DFT results

Formula & Space group & Case & Functional & Density of states within about 0.2 eV of the Fermi energy [states/eV per atom] \\
\hline
Ru$_4$Cu & No. 71 & - & DFT (PBEsol) & 1.012 \\
Sc$_4$SnSbTe$_2$ & No. 10 & on the lattice of Sc4SnAsTe2 & DFT (PBEsol) & 0.333 \\
Zr$_2$SiGe$_3$ & No. 5 & on the lattice of Ti2SiGe3 & DFT (r2SCAN) & 0.276 \\
Ta$_8$Sn & No. 139 & - & hybrid DFT (HSE06) & 0.788 \\